First-principles data

Crystal  Symmetry  Theory  Largest on-site spin moment (sphere-integrated) [Bohr magnetons]
tetragonal MoPt14V  P4/mmm  DFT (r2SCAN)  1.41